Computed values

Within HISS, O vacancy decorated with 2 F atoms near the amorphous HfO2/amorphous SiO2 interface (5.5 Å into the amorphous HfO2 from interface 1) (remark: one site in one model; a lower structure may be missing; not checked against measurements) is found to have a binding energy (positive if bound) relative to 2 free F atoms (Fermi level at the VBM of amorphous HfO2) of 3.28 eV and a binding energy (positive if bound) relative to 2 free F atoms (Fermi level at mid-gap of amorphous HfO2) of 9.64 eV.

Within r²SCAN, nitrogen at an interstitial site in monoclinic O2Zr (net spin 1 μB at charge -2 and 0 μB at charge -3) (remark: one charge is never the lowest (negative U); the carrier changes its orbital on the way; such barriers missed their lab check, and real ones can be far lower) is found to have a classical capture barrier from the configuration-coordinate curves (electron capture at charge -2) of 0.04 eV and a Marcus capture barrier (electron capture at charge -2) of 0.03 eV.

An In atom (with a share of the trapped electrons; neighbours O at 2.15, 2.16, 2.21, 2.21 and 2.32 Å; nearest metal In at 2.96 Å; 2.12 Å from the defect) at an O vacancy (charge 0; the missing O was bonded to 4 In; nearest metals In at 1.8 Å, In at 2.1 Å, In at 2.2 Å, In at 2.8 Å and In at 3.5 Å) in amorphous In-Ga-Zn oxide (In:Ga:Zn = 4:1:1) was studied in r²SCAN (remark: not checked against measurements; a learned potential made the glass; includes a lasting rearrangement of the glass; with the core hole its sign may differ), where its initial-state In 1s binding-energy shift (relative to its element's mean in the defect-free film) equals 0.30 eV and its initial-state In 1s binding-energy shift (relative to the same atom without the defect) equals 0.09 eV.

Al on Si's site next to B on C's site in 4H-SiC in P63mc (4H polytype, charge +1, spin 1/2, on the hexagonal site of Si and the quasi-cubic site of C, about Cs symmetry, nucleus: Al with 3 C at 1.93 Å and 1 B at 2.38 Å, part of the defect, 2.38 Å from the atom with the most spin) was studied in DD-PBE0 on HSE06 geometries (remark: this charge is never the stable one; probably depends on the cell's size), where its quadrupole coupling eQVzz/h of ²⁷Al equals 26.9 MHz and its net spin on the atom (in its Voronoi cell) equals 0.002 electrons.

Within HSE, La on Hf's site in HfZrO4 in Pc (net spin 1 μB at charge 0 and 0 μB at charge -1) (remark: the same atoms are lower as another defect; such energies were too low in their lab check) is found to have a vertical emission energy if radiative (electron capture at charge 0) of 3.43 eV.

Within r2SCAN with half a core hole, an O atom (of a hydroxyl; neighbours Ga at 1.93 Å (which has 4 O), Zn at 2.07 Å (4 O), Zn at 2.31 Å (5 O); H at 0.969 Å; 0.97 Å from the defect) at interstitial H (charge +1; as a hydroxyl; nearest metals Ga at 2.5 Å, Zn at 2.6 Å, Zn at 2.9 Å, Zn at 2.9 Å and Zn at 3.0 Å) in amorphous gallium-zinc oxide (1:5 Ga:Zn) (1 eV broadening, energy scale calibrated to ZnO's measured peak) (remark: such values missed their lab check; a learned potential made the glass) is found to have an onset of the O K-edge absorption (where the cross-section reaches 0.25 Mb) of 534.42 eV, a centroid of the O K-edge absorption (over 528 to 548 eV) of 540.23 eV, a peak energy of the O K-edge absorption (1st of 2 peaks) of 539.1 eV and a peak energy of the O K-edge absorption (2nd of 2 peaks) of 541.3 eV.

The complex formed by substitutional barium on the hafnium site and substitutional sulfur on the oxygen site in monoclinic HfO2 (charge -1, spin 1/2, on the O site with 3 Hf at a mean 2.08 Å, about C1 symmetry, nucleus: Hf with 7 O at 2.05 to 2.24 Å and 1 S at 2.71 Å, 2.71 Å from the atom with the most spin) was studied in r2SCAN on HSE06 geometries (remark: this charge is never the stable one), where its net spin on the atom (in its Voronoi cell) equals -0.006 electrons.

Within r²SCAN, a Ga atom (bonded to 5 O; 3.99 Å from the defect) at an O vacancy holding one H (charge +1; as H on metal; the missing O was bonded to 1 Ga and 2 Zn; nearest metals Ga at 1.8 Å, Zn at 1.9 Å, Zn at 2.1 Å, Zn at 2.9 Å and Ga at 3.3 Å) in amorphous In-Ga-Zn oxide (In:Ga:Zn = 2:1:3) (remark: such values missed their lab check; a learned potential made the glass) is found to have a quadrupole coupling C_Q of ⁷¹Ga of 17.7 MHz and a field-gradient asymmetry η of 0.62.